* Li2MgCdP2 (P-4m2, #115): DFT (PBEsol) V/N 18 Å³/atom